Calculated properties

Zr11TaCo2Ga4 (Amm2) by DFT-r2SCAN => DOS near EF (about ±0.4 eV) 0.990 states/eV per atom
ordered BaSn0.75Ge2.25 (Cm) by DFT-HSE06 => DOS near EF (about ±0.4 eV) 0.361 states/eV per atom
Cr3 Ta13 (Amm2), neutral chromium monovacancy (VCr) (14-fold site), simulation box of 32 atoms by DFT-r2SCAN => DOS near EF (about ±0.4 eV) 1.114 states/eV per atom
Ag2 Ca1 F8 Ir1 (P2/m), neutral hydrogen interstitial (H_i), simulation box of 36 atoms by r2SCAN+D3(BJ)-ATM => DOS near EF (about ±0.4 eV) 0.290 states/eV per atom, spin polarization near EF -44.59 %, total spin moment ms of the cell 2.189 μB, highest spin magnetic moment among all atomic sites 0.632 μB
TaCu2Al (P4mm), Ga substituting for Al, 1 in 8 by DFT-PBEsol => DOS near EF (about ±0.4 eV) 0.380 states/eV per atom
YAuAl (Pnma), Ga substituting for Au, 1 in 8 by r2SCAN+SOC => DOS near EF (about ±0.4 eV) 0.448 states/eV per atom
In6 Pt1 (P4/mmm), palladium-on-platinum substitution (PdPt), 1-in-4 replacement by DFT-r2SCAN => DOS near EF (about ±0.4 eV) 0.445 states/eV per atom
MgPt2Ni (P4/mmm), neutral Ni-on-Pt antisite, 32-atom cell by DFT-r2SCAN => DOS near EF (about ±0.4 eV) 0.640 states/eV per atom, spin polarization near EF -44.88 %, total spin moment ms of the cell 10.11 μB, highest spin magnetic moment among all atomic sites 0.881 μB
Pd5 Ti3 (P4/mmm), cadmium-on-palladium substitution (CdPd) (next to 2 Pd and 8 Ti), 1-in-20 replacement by r2SCAN+D3(BJ)-ATM => DOS near EF (about ±0.4 eV) 0.679 states/eV per atom
Nb3 S4 (P63/m), platinum-on-niobium substitution (PtNb), 1-in-12 replacement by TM => DOS near EF (about ±0.4 eV) 0.396 states/eV per atom
Ga1 Ir6 Mo1 (P4/mmm) by DFT-PBEsol => DOS near EF (about ±0.4 eV) 0.628 states/eV per atom, polycrystalline shear modulus in the Voigt-Reuss-Hill approximation 176.2 GPa, E_VRH 449.6 GPa, elastic stiffness constant C11 610.1 GPa, elastic stiffness constant C12 146.1 GPa, elastic stiffness constant C13 240.7 GPa
Ge2 Ni3 Si1 Ti3 (P-62m), neutral silicon-on-germanium antisite (SiGe), simulation box of 27 atoms by DFT (LDA) => DOS near EF (about ±0.4 eV) 0.732 states/eV per atom
Al4 Cu3 (R-3m) by r2SCAN+D3(BJ)-ATM => DOS near EF (about ±0.4 eV) 0.294 states/eV per atom
C4 Cr1 Ta1 Zr2 (Cmmm) by DFT-PBEsol => DOS near EF (about ±0.4 eV) 0.329 states/eV per atom, spin polarization near EF 17.22 %, highest spin magnetic moment among all atomic sites 1.842 μB
Cu2 Ni1 Sn4 (R-3m) by BEEF-vdW => DOS near EF (about ±0.4 eV) 0.406 states/eV per atom
Ca6 Se8 Y1 (I4/mmm), cadmium-on-calcium substitution (CdCa), 1-in-12 replacement by mBEEF => DOS near EF (about ±0.4 eV) 0.453 states/eV per atom
D019 WIr3, iron-on-iridium substitution (FeIr), 1-in-18 replacement by DFT-r2SCAN => DOS near EF (about ±0.4 eV) 0.524 states/eV per atom, spin polarization near EF 2.80 %, total spin moment ms of the cell 1.522 μB, highest spin magnetic moment among all atomic sites 2.434 μB
Au1 Cu1 In1 (I4mm), zinc-on-copper substitution (ZnCu), 1-in-9 replacement by DFT-PBEsol => DOS near EF (about ±0.4 eV) 0.299 states/eV per atom
Sc6 Se1 Te2 (C2/m), neutral scandium monovacancy (VSc) (next to 2 Se), simulation box of 27 atoms by r2SCAN-L => DOS near EF (about ±0.4 eV) 0.863 states/eV per atom
Al2 Cu1 Ni1 Pt2 Ti2 (P-4m2), silver-on-nickel substitution (AgNi), 1-in-4 replacement by N12 => DOS near EF (about ±0.4 eV) 0.571 states/eV per atom
A15 Nb3Si, calcium-on-niobium substitution (CaNb), 1-in-24 replacement by DFT-r2SCAN => DOS near EF (about ±0.4 eV) 0.915 states/eV per atom
Sc5Si3 (P63/mcm), Ta substituting for Sc (8-fold site), 1 in 30 by DFT-HSE06 => DOS near EF (about ±0.4 eV) 0.432 states/eV per atom
Pd7 Pt4 Rh1 (P-3m1) by LDA+SOC => DOS near EF (about ±0.4 eV) 1.615 states/eV per atom
CaLa27Zr4 (Pm-3m) by HSEsol => DOS near EF (about ±0.4 eV) 1.227 states/eV per atom